At the PBEsol on HSE06 geometries level, a Se-on-O substitution in monoclinic zirconium(IV) oxide (charge -1, spin 1/2, on the O site with 3 Zr at a mean 2.09 Å, about C1 symmetry, nucleus: Zr with 7 O at 2.06 to 2.29 Å, 3.13 Å from the atom with the most spin) (remark: not checked against measurements) shows a quadrupole interaction constant eQV_zz/h for zirconium-91 of -7.79 MHz.